Simulation summary

Compound	Space group	Functional	Result
monoclinic Sr₂Mg₃Zn₂	C2/m	r2SCAN	unscreened Drude ħω_p 4.52 eV; lowest bare plasma energy over all polarisations 3.38 eV; position of the lowest plasmon resonance 10.07 eV; plasmonic quality factor −ε1/ε2 at 633 nm 1.2; opaque-surface solar absorptance α_sol 28 %; T_vis of a 10 nm film 37 %
AuBe5-type ZrNi5	F-43m	r2SCAN	unscreened Drude ħω_p 2.67 eV; position of the lowest plasmon resonance 9.62 eV; plasmonic quality factor −ε1/ε2 at 633 nm 0.43; opaque-surface solar absorptance α_sol 36 %; T_vis of a 10 nm film 22 %; mean imaginary part of the interband dielectric function from 800 to 2500 nm 63
rhombohedral CuAu₆	R3̄m	r2SCAN	unscreened Drude ħω_p 8.68 eV; lowest bare plasma energy over all polarisations 8.60 eV; plasmonic quality factor −ε1/ε2 at 633 nm 2.4; opaque-surface solar absorptance α_sol 18 %; T_vis of a 10 nm film 48 %; hyperbolic bandwidth 0.00 eV
Cu5Zn6	Immm	r2SCAN	unscreened Drude ħω_p 8.05 eV; lowest bare plasma energy over all polarisations 7.54 eV; position of the lowest plasmon resonance 12.87 eV; plasmonic quality factor −ε1/ε2 at 633 nm 3.4; opaque-surface solar absorptance α_sol 18 %; T_vis of a 10 nm film 49 %